DFT results

We ran PBE on orthorhombic FeNi2 [Cmmm, #65] (+1.5% biaxial strain in the (100) plane) and found that its distance from iron to the furthest atom in its first coordination sphere is 2.571 Å and its out-of-plane strain ε⊥ for the (100) orientation is -1.840 %.